DFT results

C11H10F2O2 (P-1) by r²SCAN + spin-orbit coupling => valence spin splitting 0.00 meV, valence spin splitting coefficient α 0.00 eV Å, conduction spin splitting 0.00 meV, conduction spin splitting coefficient α 0.00 eV Å
ZnScNpO6 (P-31c) by r²SCAN + spin-orbit coupling => valence spin splitting 0.00 meV, valence spin splitting coefficient α 0.00 eV Å, conduction spin splitting 0.00 meV, conduction spin splitting coefficient α 0.00 eV Å
AgSiF5 (C2/c) by r²SCAN + spin-orbit coupling => valence spin splitting 0.00 meV, valence spin splitting coefficient α 0.00 eV Å, conduction spin splitting 0.00 meV, conduction spin splitting coefficient α 0.00 eV Å
C12H14N6Ni (P-1) by r²SCAN + spin-orbit coupling => valence spin splitting 0.00 meV, valence spin splitting coefficient α 0.00 eV Å, conduction spin splitting 0.00 meV, conduction spin splitting coefficient α 0.00 eV Å
CsTl (Fddd) by r²SCAN + spin-orbit coupling => valence spin splitting 0.00 meV, valence spin splitting coefficient α 0.00 eV Å, conduction spin splitting 0.00 meV, conduction spin splitting coefficient α 0.00 eV Å
CaPbO3 (Pnma) by r²SCAN + spin-orbit coupling => valence spin splitting 0.00 meV, valence spin splitting coefficient α 0.00 eV Å, conduction spin splitting 0.00 meV, conduction spin splitting coefficient α 0.00 eV Å
C16H12BClN2 (P2_1) by r²SCAN + spin-orbit coupling => valence spin splitting 0.00 meV, conduction spin splitting 0.00 meV
BiSnTaO6 (P-31c) by r²SCAN + spin-orbit coupling => valence spin splitting 0.00 meV, valence spin splitting coefficient α 0.00 eV Å, conduction spin splitting 0.00 meV, conduction spin splitting coefficient α 0.00 eV Å
Ba8As3PCl4 (R-3m) by r²SCAN + spin-orbit coupling => valence spin splitting 0.00 meV, valence spin splitting coefficient α 0.00 eV Å, conduction spin splitting 0.00 meV, conduction spin splitting coefficient α 0.00 eV Å
Mg2TiO4 (Pbam) by r²SCAN + spin-orbit coupling => valence spin splitting 0.00 meV, valence spin splitting coefficient α 0.00 eV Å, conduction spin splitting 0.00 meV, conduction spin splitting coefficient α 0.00 eV Å
CuVO4 (Imma) by r²SCAN + spin-orbit coupling => valence spin splitting 0.00 meV, valence spin splitting coefficient α 0.00 eV Å, conduction spin splitting 0.00 meV, conduction spin splitting coefficient α 0.00 eV Å
C8H20ClLiO8 (C2/c) by r²SCAN + spin-orbit coupling => valence spin splitting 0.00 meV, valence spin splitting coefficient α 0.00 eV Å, conduction spin splitting 0.00 meV, conduction spin splitting coefficient α 0.00 eV Å
C14H10 (P2_1) by r²SCAN + spin-orbit coupling => valence spin splitting 0.00 meV, conduction spin splitting 0.00 meV
K4WO5 (P-1) by r²SCAN + spin-orbit coupling => valence spin splitting 0.00 meV, valence spin splitting coefficient α 0.00 eV Å, conduction spin splitting 0.00 meV, conduction spin splitting coefficient α 0.00 eV Å
BiGaSe3 (Ama2) by r²SCAN + spin-orbit coupling => valence spin splitting 69 meV, conduction spin splitting 17 meV, conduction spin splitting coefficient α 0.53 eV Å
NaIn(IO3)4 (P2_1/c) by r²SCAN + spin-orbit coupling => valence spin splitting 0.00 meV, valence spin splitting coefficient α 0.00 eV Å, conduction spin splitting 0.00 meV, conduction spin splitting coefficient α 0.00 eV Å